According to r2SCAN meta-GGA, a Ga atom (bonded to 4 O; 3.88 Å from the defect) at an O vacancy (charge +2; the missing O was bonded to 1 Ga and 2 Zn; nearest metals Ga at 2.5 Å, Zn at 2.8 Å, Zn at 2.9 Å, In at 3.0 Å and Ga at 3.7 Å) in InGaZnO4 (amorphous, low density, 4.75 g/cm³) (remark: not checked against measurements; a learned potential made the glass; without the cell's charged background, about 0.2 eV higher per unit of positive charge; with the core hole its sign may differ) has an initial-state Ga 1s core-level binding energy shift relative to the Ga average in the defect-free film of -0.29 eV and a defect-induced initial-state shift in the Ga 1s binding energy of the same atom of 0.25 eV.